DFT results

Q: What does PET-OMat-S (machine-learned potential) give for AgAl₅Cu₄ in C2/m (uniaxial strain ε = +3.6% along [010])?
A: The strain energy is 7.554 meV atom⁻¹ and the uniaxial stress σ (positive in tension) is 4.514 GPa.

Task: estimate the RPBE result for Al3PAs2 in I-4m2 (-1.5% uniaxial strain along [100]).
Answer: strain energy 1.842 meV atom⁻¹ and uniaxial stress σ (positive in tension) -1.702 GPa